Computed values

crystal  symmetry  system  method  remark  lowest Γ-point phonon frequency excluding acoustic modes (imaginary reported as negative) [cm^-1]
GdFe2Si2  I4/mmm  on the lattice of LaFe2Si2  DFT-r2SCAN  doubtful  115.1
YBS3  C2/m  +0.75% biaxial strain in the (001) plane  DFT-HSE06  -  103.8
BaCa3Zn4Ge4  C2/m  -0.8% uniaxial strain along [001]  DFT-PBEsol  -  52.83
CaO4Br2  Ccce  -  rVV10  -  70.06